Computed values

| compound | symmetry | functional | result |
|---|---|---|---|
| Mg5STe4 | Imm2 | PBEsol | density 3.574 g/cc; mean NN distance 2.655 Å; lattice constant a 4.436 Å; length of lattice vector b 22.35 Å; c-axis length 6.224 Å; mean bond length between the Mg site and its 4 nearest neighbours 2.722 Å |
| ZnPdLa2O6 | R-3, no. 148 | PBEsol | me* 1.92 m₀ |
| Hf3Ca4O10 | I4/mmm, no. 139 | r2SCAN | density 6.102 g/cc; mean NN distance 2.146 Å; lattice constant a 4.063 Å; c-axis length 28.21 Å; mean first-shell distance at the Ca site 2.818 Å |
| Zr4C2NO | Imma | PBEsol | theoretical band gap 0.00 eV |